First-principles data

Ti2TaNbGe2 [P-4m2], on the lattice of Sc2TaNbGe2 by DFT (PBEsol) → resistivity times mean free path, ρλ (along c) 22.32 10⁻¹⁶ Ω m²